At the PBEsol level, La2RhPtGa6 (Amm2) shows an incompressibility of 97 GPa.
According to GW (G0W0@r2SCAN), Mg3Zn2O5 (R-3m) has a computed energy gap of 5.30 eV.
At the rVV10 level, As4S3O (P1) ((001) plane strained biaxially by -1.5%) shows a lowest optical phonon frequency at Γ (imaginary shown as negative) of 45.84 cm-1.
At the HSE06 level, Mn2GaSi (P4/mmm) (with the lattice vectors of Mn2AlSi) (remark: doubtful: the cells may be in different spin or electronic states, so their differences needn't come from the stated change; without LO-TO splitting) shows a highest Γ-point phonon frequency of 347 cm-1.
At the r2SCAN level, ordered Cd0.25Zn0.75Se (R3m) (at 3 GPa) shows a mean atomic volume of 23.1 Å³/atom.
At the PBEsol level, ordered BaS0.25Se0.75 (Pmmm) shows an incompressibility of 42 GPa.
According to HSE06, Ga4SbP3 (P-43m) has a mixing energy relative to GaP and GaSb in the F-43m structure of 64.43 meV/atom.
At the PET-MAD-S 1.6 (machine-learned potential) level, SrLa2S2F4 (I4/mmm) shows a VRH shear modulus G of 42.81 GPa, an aggregate Young's modulus Y (VRH) of 110.7 GPa, an elastic stiffness c11 of 152.3 GPa, an elastic stiffness c12 of 54.45 GPa, an elastic stiffness c13 of 63.65 GPa and an elastic stiffness c33 of 132.7 GPa.